When a (001) film of Sc3GeS2 (~11 Å slab cut parallel to the {110} planes of the cubic parent structure) is calculated with LDA, the workfunction is 3.09 eV. We ran r²SCAN on the neutral V_Cu defect (site 1 of 2) in AuCu6In in P-6m2 (relative to the pure elements, supercell of 24 atoms) and found that its formation enthalpy is 0.67 eV. When the Ir_Zn defect in monoclinic zinc molybdenum oxide (1 of 4 replaced) is calculated with PBEsol, the energy of substitution is 3.03 eV. We ran MS2 on the (10-10) surface of LiRhSe2 in P-3m1 (16.3 Å film) (remark: doubtful: it includes the strain energy of another functional's geometry) and found that its γ_surf is 0.86 J/m². We ran PBEsol on Ta6Nb5 in C2/m (remark: without LO-TO splitting) and found that its highest-frequency Γ mode without LO–TO splitting is 200 cm-1. We ran r²SCAN on Sc2Rh4ZnGa in P4/mmm and found that its density of states within about 0.4 eV of the Fermi energy is 0.300 states/eV per atom. When the neutral V_Sn defect (site 2 of 2) in Ca9Sn3O2 in P-3m1 (relative to the pure elements, supercell of 28 atoms) is calculated with SOGGA11 (remark: doubtful: it includes the strain energy of another functional's geometry), the formation enthalpy is 4.26 eV. We ran HSE06 on a (110) slab of CuAu5Sn4 in I4 (slab thickness = 17.8 Å) and found that its workfunction is 4.34 eV. When TaPt3Se6Te2 in P3m1 is calculated with r2SCAN+rVV10, the density of states within about 0.4 eV of the Fermi energy is 0.343 states/eV per atom. We ran r2SCAN+rVV10 on the Br_Se defect in HfPtS2Se2 in P-3m1 (1 of 8 replaced) and found that its energy of substitution is 0.62 eV. We ran vdW-DF-cx on a (110) slab of Hf2MoPd in P4/mmm (slab thickness = 7.0 Å) and found that its density of states within about 0.2 eV of the Fermi energy is 1.126 states/eV per atom. We ran MACE-MPA-0 (machine-learned potential) on a (100) slab of Tb2Pd2In in P4/mbm (slab thickness = 3.8 Å) and found that its γ_surf is 1.10 J/m². When Sc2AsSe in P4/mmm is calculated with PBEsol, the density of states within about 0.4 eV of the Fermi energy is 0.373 states/eV per atom. When a (001) slab of CuTiGe in I4/mmm (slab thickness = 13.0 Å) is calculated with LDA, the density of states within about 0.2 eV of the Fermi energy is 0.514 states/eV per atom. We ran r²SCAN on LiNbIrAl in F-43m and found that its lattice parameter a is 6.139 angstrom. When the Ti_In defect in epsilon-diindium trisulfide (1 of 16 replaced) is calculated with GAM (remark: doubtful: it includes the strain energy of another functional's geometry), the energy of substitution is -0.87 eV.